Q: What does DFT-PBEsol give for layered perovskite Sr2MoO4 [I4/mmm]?
A: The B0 is 152 GPa.

Q: What does r²SCAN+rVV10 give for Zn₂Sn₂Sb₃As [C2]?
A: The B0 is 53 GPa.